DFT results

Compound; Symmetry; System; Method; Remark; Surface formation energy [J/m²]
SnNi₂I₆; No. 160; (0001) facet; r2SCAN+rVV10; may be polar; 0.24
Sr4GeTe2; Cc; (11-2) surface; r2SCAN+rVV10; may be polar; 0.74
TaIr7; P-6m2; (10-11) surface; r2SCAN meta-GGA; -; 2.94
Nd₂SrO₄; No. 62; (001) facet; r2SCAN meta-GGA; -; 0.81
WVKCs₄O₄F₈; No. 25; (111) facet; r2SCAN meta-GGA; -; 0.23
SnHg₂S₄; No. 82; (001) facet; r2SCAN+rVV10; -; 0.40
Ni3Sn; Pmmn; (211) surface, no spin; r2SCAN meta-GGA; -; 1.75
monoclinic CoGe; C2/m; (110) surface, no spin; RPBE; -; 1.30